Simulation summary

Gd3NOSe2 in C2/m | DFT-r2SCAN | net moment: 0.00 μB per atom
copper cobalt tungsten oxide Cu3Co2W2O11 in P-1 | r2SCAN+U | net moment: 0.00 μB per atom
potassium copper sulfide K3Cu4S8 in Imm2 | DFT-r2SCAN | net moment: 0.00 μB per atom
barium aluminum silicide Ba3Al2Si3 in P-62m | DFT-PBE | net moment: 0.00 μB per atom
Cd3Mn5O12 in P1 | DFT-PBE | net moment: 0.05 μB per atom
K2Fe3F8 in R-3 | r2SCAN+U+rVV10 (remark: the magnetic order is undecided) | net moment: 0.92 μB per atom
Mg2Pb in Fm-3m | r2SCAN+rVV10 | net moment: 0.00 μB per atom
thorium iridium boride ThIr3B2 in P6/mmm | DFT-PBEsol | net moment: 0.00 μB per atom
strontium bismuth oxide SrBi2O6 in P-31m | r2SCAN+rVV10 | net moment: 0.00 μB per atom
As3PaRh6Sb in P-6m2 | DFT-r2SCAN | net moment: 0.00 μB per atom
CaH3MnO4 in P-1 | r2SCAN+U+rVV10 | net moment: 0.00 μB per atom
silver manganese selenide AgMn3Se4 in I-42m | r2SCAN+rVV10 | net moment: 1.75 μB per atom